Calculated properties

Sc2Os5B4 (Pbam) was studied in DFT (r2SCAN), where its states at the Fermi level per eV per atom of its element (Sc 3d) equals 0.19, its states at the Fermi level per eV per atom of its element (Os 5d) equals 0.16 and its states at the Fermi level per eV per atom of its element (B 2p) equals 0.042.
Within DFT (r2SCAN), CaAuZn2Sn (I4mm) is found to have a states at the Fermi level per eV per atom of its element (Ca 3d) of 0.39, a states at the Fermi level per eV per atom of its element (Au 5d) of 0.072, a states at the Fermi level per eV per atom of its element (Zn 3d) of 0.011, a states at the Fermi level per eV per atom of its element (Sn 5s) of 0.026 and a states at the Fermi level per eV per atom of its element (Sn 5p) of 0.67.
ScMg$_2$In$_5$ (I4/mmm) was studied in DFT (r2SCAN), where its states at the Fermi level per eV per atom of its element (Sc 3d) equals 0.78, its states at the Fermi level per eV per atom of its element (In 5s) equals 0.10 and its states at the Fermi level per eV per atom of its element (In 5p) equals 0.32.
Within DFT (r2SCAN), Sc$_4$RhGa$_3$ (P4/mmm) is found to have a states at the Fermi level per eV per atom of its element (Sc 3d) of 0.50, a states at the Fermi level per eV per atom of its element (Rh 4d) of 0.61, a states at the Fermi level per eV per atom of its element (Ga 4s) of 0.040 and a states at the Fermi level per eV per atom of its element (Ga 4p) of 0.18.
Within DFT (r2SCAN), Mg4InGa (C2/m) is found to have a states at the Fermi level per eV per atom of its element (In 5s) of 0.099, a states at the Fermi level per eV per atom of its element (In 5p) of 0.35, a states at the Fermi level per eV per atom of its element (Ga 4s) of 0.083 and a states at the Fermi level per eV per atom of its element (Ga 4p) of 0.37.
Sc7SnS5 (Cmcm) was studied in DFT (r2SCAN), where its states at the Fermi level per eV per atom of its element (Sc 3d) equals 1.16, its states at the Fermi level per eV per atom of its element (Sn 5s) equals 0.017, its states at the Fermi level per eV per atom of its element (Sn 5p) equals 0.28 and its states at the Fermi level per eV per atom of its element (S 3p) equals 0.068.
Dy3Ni6Ga2 (Im-3m) was studied in DFT (r2SCAN), where its states at the Fermi level per eV per atom of its element (Dy 5d) equals 0.74, its states at the Fermi level per eV per atom of its element (Ni 3d) equals 0.44, its states at the Fermi level per eV per atom of its element (Ga 4s) equals 0.046 and its states at the Fermi level per eV per atom of its element (Ga 4p) equals 0.65.
Within DFT (r2SCAN), La$_2$YCo$_2$B$_2$N$_3$ (I4/mmm) is found to have a states at the Fermi level per eV per atom of its element (La 5d) of 0.25, a states at the Fermi level per eV per atom of its element (La 4f) of 0.033, a states at the Fermi level per eV per atom of its element (Y 4d) of 0.12, a states at the Fermi level per eV per atom of its element (Co 3d) of 0.45, a states at the Fermi level per eV per atom of its element (B 2p) of 0.24 and a states at the Fermi level per eV per atom of its element (N 2p) of 0.050.